DFT (r2SCAN) gives triclinic Pd₁₃Pt₂ (P1̄) a calculated band gap in the presence of spin-orbit coupling of 0.00 eV. DFT (r2SCAN) gives monoclinic Tl₂RhW₃O₁₂ (C2/m) a calculated band gap in the presence of spin-orbit coupling of 0.00 eV. DFT (r2SCAN) predicts that tetragonal La₃ScSn₁₂ (P4/mmm) has a calculated band gap in the presence of spin-orbit coupling of 0.00 eV. DFT (r2SCAN) predicts that YPdPtAg (Pmmm) has a calculated band gap in the presence of spin-orbit coupling of 0.00 eV. hybrid DFT (HSE06) gives Cs3Ag2HgCl9 (P-3m1) a calculated band gap in the presence of spin-orbit coupling of 0.00 eV. DFT (r2SCAN) predicts that Sc2MnSn2 (C2/m) has a calculated band gap in the presence of spin-orbit coupling of 0.00 eV. r2SCAN+U predicts that Tl4Mg3MnF12 (Im-3m) has a calculated band gap in the presence of spin-orbit coupling of 3.74 eV. DFT (r2SCAN) gives LaFeHf2N4 (Cmcm) a calculated band gap in the presence of spin-orbit coupling of 0.00 eV. r2SCAN+rVV10 predicts that orthorhombic FeTaTe₄ (Pmn2₁) has a calculated band gap in the presence of spin-orbit coupling of 0.00 eV. DFT (r2SCAN) gives Sc10Al3Sb3 (P-62m) a calculated band gap in the presence of spin-orbit coupling of 0.00 eV. DFT (r2SCAN) gives cubic Ta₆IrSn (Pm3̄) a calculated band gap in the presence of spin-orbit coupling of 0.00 eV. DFT (r2SCAN) gives tetragonal Sr₂Pt₃InSi₄ (P4̄m2) a calculated band gap in the presence of spin-orbit coupling of 0.00 eV. hybrid DFT (HSE06) gives monoclinic SbAs₂ (C2/m) a calculated band gap in the presence of spin-orbit coupling of 0.00 eV. r2SCAN+rVV10 gives orthorhombic Cs₂OsP₂ (Ibam) a calculated band gap in the presence of spin-orbit coupling of 0.00 eV. DFT (r2SCAN) predicts that orthorhombic La₆Au₂Zn (Immm) has a calculated band gap in the presence of spin-orbit coupling of 0.00 eV. DFT (r2SCAN) predicts that HfPt9Al2 (P4/mmm) has a calculated band gap in the presence of spin-orbit coupling of 0.00 eV.